DFT results

Task: estimate the r2SCAN result for an O atom (bonded to 2 Ga and 1 Zn; 1.99 Å from the defect) at interstitial H (charge +1; as a hydroxyl; nearest metals Ga at 2.3 Å, Ga at 2.6 Å, Ga at 2.7 Å, Ga at 3.1 Å and Ga at 3.3 Å) in gallium zinc oxide (amorphous, 2 Ga per 1 Zn) (remark: not checked against measurements; a learned potential made the glass; includes a lasting rearrangement of the glass; without the cell's charged background, about 0.2 eV higher per unit of positive charge; with the core hole its sign may differ).
Answer: initial-state O 1s binding-energy shift (relative to its element's mean in the defect-free film) 0.12 eV and initial-state O 1s binding-energy shift (relative to the same atom without the defect) 0.33 eV

Q: What does RPBE on r2SCAN geometries give for vacancy-mediated migration of Os in AlTi2N (P63/mmc) (Al-site substitutional–vacancy pair, vacancy also on the Al site) (remark: the same calculation in r2SCAN missed its lab check)?
A: The activation energy of diffusion at a fixed vacancy concentration is 0.91 eV.

Task: estimate the HSE06 ΔSCF on r2SCAN geometries result for Al on C's site next to S on C's site in C (Fd-3m) (charge -1, atom: C with 3 C at 1.51 Å and 1 Al at 1.74 Å, 1.7 Å from the defect) (remark: such values missed their lab check; one k-point can split like atoms by about 0.3 eV).
Answer: core-level C 1s binding-energy shift (relative to the perfect crystal) -3.05 eV

Task: estimate the harmonic transition-state theory on rev-vdW-DF2 result for the reaction RhO(hfac)* → Rh(hfac)* + O* on Rh(100) (hfac: hexafluoroacetylacetonate) (remark: this method missed its lab check on barriers).
Answer: log10 of the forward rate constant in s⁻¹ (200 °C) 8.0, log10 of the forward rate constant in s⁻¹ (300 °C) 8.9 and log10 of the forward rate constant in s⁻¹ (400 °C) 9.6

Task: estimate the HSE06 ΔSCF result for an O atom (bonded to 3 Hf at 2.03 to 2.14 Å; 2.7 Å from the defect's centre; 4.0 Å into the amorphous HfO2 from the interface) at interstitial O (charge -2; 2.7 Å into the amorphous HfO2 from the interface) in a stack of amorphous HfO2/amorphous In3GaZn2O8 heterostructure (remark: atoms' shifts narrowly missed their lab check; one small model of the interface; includes a wider rearrangement of the stack; atoms move off their sites).
Answer: core-level O 1s binding-energy shift (relative to the mean line inside the amorphous HfO2 without the defect) -0.78 eV

Task: estimate the HSE06 on r2SCAN geometries result for a Ga atom (bonded to 4 O; 3.53 Å from the defect) at interstitial H (charge +1; as a hydroxyl; nearest metals Ga at 2.4 Å, In at 2.7 Å, Ga at 3.0 Å, Zn at 3.1 Å and Ga at 3.4 Å) in amorphous phase of In-Ga-Zn-O with 1:4:1 cation stoichiometry (remark: such values missed their lab check; a learned potential made the glass).
Answer: quadrupole coupling C_Q of ⁷¹Ga 32.6 MHz

Task: estimate the HSE06 ΔSCF on r2SCAN+rVV10 geometries result for a C atom (in C4H10AlO3; bonded to 2 H, O and C) of the adsorbed product of the step O-AlEt2* + O3 → O-AlEt(OOOEt)* (earlier: AlEt3 monomer binds at O-H and loses Et as C2H6) on hydroxylated α-cristobalite SiO2(101) (single silanols, 4.9 OH/nm²) (0.61 nm⁻² coverage) (remark: not checked against measurements; the product may have lower forms).
Answer: core-level C 1s binding-energy shift (relative to C bonded to 3 H and C in gaseous AlEt3) 1.09 eV

Q: What does HSE06 on r2SCAN geometries give for a Zn atom (bonded to 3 O and 1 H; to 4 O without the defect; 1.54 Å from the defect) at an O vacancy holding one H (charge -1; as H on metal; the missing O was bonded to 1 Ga and 2 Zn; nearest metals Ga at 1.5 Å, Zn at 1.5 Å, Zn at 1.9 Å, Zn at 3.1 Å and Zn at 3.2 Å) in amorphous Ga-Zn oxide (Ga:Zn = 1:5) (remark: such values missed their lab check; a learned potential made the glass; it may ionize in a larger cell; metals trap two of the electrons, and in HSE06 such forms are almost never as stable as charge +1)?
A: The quadrupole coupling C_Q of ⁶⁷Zn is 18.2 MHz.

Q: What does HSE06 give for a vanadium substitutional on Si in sinoite (disilicon dinitride oxide) (charge -2, spin 3/2, about C1 symmetry, nucleus: V with 1 O at 1.92 Å and 3 N at 2.04 to 2.05 Å, part of the defect and with the most spin) (remark: transition-metal guests' couplings missed their lab check; the orbital term is left out, and may be large)?
A: The principal ⁵¹V hyperfine value (smallest in size) is -77.6 MHz, the principal ⁵¹V hyperfine value (middle in size) is -102 MHz, the principal ⁵¹V hyperfine value (largest in size) is -108 MHz and the core-polarization part of the isotropic ⁵¹V hyperfine coupling is -213 MHz.

Q: What does LAK with a full core hole on r2SCAN geometries give for an O atom (of a hydroxyl; neighbours Zn at 1.97 Å (which has 4 O), In at 2.14 Å (5 O), In at 2.55 Å (6 O); H at 0.974 Å; 0.97 Å from the defect) at interstitial H (charge +1; as a hydroxyl; nearest metals Zn at 2.3 Å, Ga at 2.6 Å, In at 2.6 Å, In at 2.7 Å and Ga at 2.9 Å) in amorphous phase of In-Ga-Zn-O with 2:3:1 cation stoichiometry (remark: such values missed their lab check; a learned potential made the glass)?
A: The shift of the onset of the O K-edge absorption (relative to the same atom without the defect) is 2.67 eV and the shift of the centroid of the O K-edge absorption (relative to the same atom without the defect) is 1.16 eV.

Task: estimate the LAK on r2SCAN geometries result for an O atom (bonded to 2 In and 1 Ga at 1.83 to 2.35 Å) in amorphous phase of In-Ga-Zn-O with 3:1:1 cation stoichiometry (defect-free, melt-quenched sample 7) (remark: such values missed their lab check; a learned potential made the glass).
Answer: quadrupole coupling C_Q of ¹⁷O 5.40 MHz

Q: What does ωB97X-D3(BJ) give for the transition state for the gas-phase ligand-exchange reaction GeH2Cl2 + AlH3 → GeH3Cl + AlH2Cl (via the spin-singlet route)?
A: The Al-Cl distance (forming bond) is 2.23 Å and the Al-Cl Mayer bond order (forming bond) is 0.75.

Q: What does harmonic transition-state theory on RPBE//rev-vdW-DF2 give for the reaction MoH2Cp2* → MoHCp2* + H* on Mo(110) precovered with 11.4 O per nm² (1.75 nm² cell) (remark: the layer has a lower arrangement that the search missed; the barrier may be far too high, as the path may not begin at the reactant's lowest pose; the layer rearranges into a higher form than its reference, and a lower one may exist; only an estimate, as no saddle converged; may be too fast, as any rise to the separated fragments isn't counted)?
A: The log10 of the reaction probability per collision from the gas (300 °C, if the layer doesn't block it) is -15.5.

Q: What does HSE06 on r2SCAN geometries give for a Zn atom (bonded to 4 O; 2.18 Å from the defect) at an O vacancy (charge 0; the missing O was bonded to 4 Zn; nearest metals Zn at 1.6 Å, Zn at 1.8 Å, Zn at 1.8 Å, Zn at 2.2 Å and Zn at 2.7 Å) in indium zinc oxide (amorphous, 1 In per 5 Zn) (remark: such values missed their lab check; a learned potential made the glass; it may ionize in a larger cell)?
A: The quadrupole coupling C_Q of ⁶⁷Zn is 18.6 MHz.

Q: What does HSE06 give for Sn on Ga's site next to a vacancy of Ga in wurtzite GaN (P63mc) (charge 0, spin 1, about Cs symmetry, nucleus: Sn with 4 N at 1.98 to 2.11 Å, part of the defect, 4.62 Å from the atom with the most spin)?
A: The net spin on the atom (in its Voronoi cell) is 0.000 electrons, the net s spin on the atom (in its PAW sphere) is -0.001 electrons and the net d spin on the atom (in its PAW sphere) is 0.001 electrons.

Task: estimate the r2SCAN result for bulk GaP (F-43m) in which Mg substitutes for 6.25% of the Ga (N_Mg = 1.5×10²¹ cm⁻³) (neutral dopants in a periodic supercell, undoped r2SCAN lattice parameters, without SOC) (remark: not checked against measurements).
Answer: shift of the valence band edge on doping (aligned at the host's cores) 0.098 eV, spectral weight kept by the valence band edge 96 %, share of the valence band edge on Mg 0.8 %, shift of the conduction band edge on doping (aligned at the host's cores) 0.110 eV, spectral weight kept by the conduction band edge 96 % and share of the conduction band edge on Mg 0.7 %

Q: What does RPBE//r2SCAN+rVV10 give for the removal of one surface atom as Au(g) on Au(100) + 3.0 Cl/nm² (adsorbed on the bare surface) (1.34 nm² surface cell) (remark: not checked against measurements; an upper bound)?
A: The removal energy (at the easiest site found, with any ligands taken from the surface) is 2.56 eV.

Q: What does RPBE//r2SCAN+rVV10 give for the etch step *TaF3 + *F → TaF4(g) (the Ta is an adatom, and takes F from the terrace) on Ta(110) with its terrace covered by 3.3 F per nm² (1.23 nm² surface cell) (remark: not checked against measurements; the initial surface has a lower form; the open-shell product is less sure)?
A: The reaction energy (to the separated products) is 1.84 eV.

Task: estimate the r2SCAN result for a Si vacancy near the interface in a HfO2/SiO2/Si(001) stack (4-fold Si-coordinated site in Si, 3.0 Å away from interface 1, where the upper Si(001) face meets SiO2) (remark: one site in one model; a nearby site is lower; a lower state of another sort isn't counted; the same calculation in HSE06 missed its lab check).
Answer: transition level above valence band of Si (0/-1) 0.35 eV

Q: What does r2SCAN+rVV10 give for the band of the antisymmetric deformation of CH3 bonded to three Ru (2 modes per cell) at the reacting site after the step InMe3 → InMe2* + Me* on uncovered (0001) face of ruthenium (cell area 1.0 nm²) (remark: such values missed their lab check in r2SCAN+rVV10; the product may have lower forms)?
A: The harmonic wavenumber (intensity-weighted mean) is 1314 cm-1 and the harmonic wavenumber with D in place of H is 954 cm-1.

Task: estimate the HSE06 result for a Ga vacancy near the Si3N4 interface on both polar faces of Al0.25Ga0.75N (Al0.25Ga0.75N side of interface 2, the N-face (000-1) of Al0.25Ga0.75N facing Si3N4, 3.9 Å in, 4 N neighbours) (remark: one site in one model).
Answer: net spin moment (charge state +1) 4 μB, shortest distance across the vacancy, N-N (charge state +1) 3.55 Å and largest Hirshfeld spin of one atom, on N (charge state +1) 0.75 μB

Task: estimate the r2SCAN result for a vacancy of Si next to interstitial F in 4H-SiC (P63mc) (on the quasi-cubic site of Si, net spin 2 μB at charge -1 and 1 μB at charge -2) (remark: the spin is unsure).
Answer: mass-weighted displacement ΔQ between the charge states (-1/-2) 1.04 amu^½ Å and largest displacement of an atom between the charge states (-1/-2) 0.18 Å

Q: What does LC-ωPBE-D3(BJ)/SMD//B3LYP-D4 with no outer waters give for the aqueous conversion of [Hf(C9H6NO)(OH)(H2O)5]²⁺ (dodecahedral, singlet, ligand bound by 1 phenolic O and 1 ring N) to [Hf(C9H7NO)(OH)2(H2O)4]²⁺ (capped trigonal prismatic, singlet, ligand bound by 1 phenolic O, protonated at ring N) (balanced by liquid water; ligand, in any protonation state: 8-hydroxyquinolinate) (remark: not checked against measurements)?
A: The standard Gibbs energy change at 25 °C is 1.0 kJ/mol.

Task: estimate the HSE06 result for hydrogen interstitial (H_i) in amorphous In-Zn oxide with In:Zn = 2:1 (Δμ = 0 relative to ½H2, E_F = CBM, sample 4 with 168 atoms) (remark: a learned potential made the glass; the activation energy is too high, to judge by measurements).
Answer: lowest formation energy plus long-range migration barrier (charge +1) -0.44 eV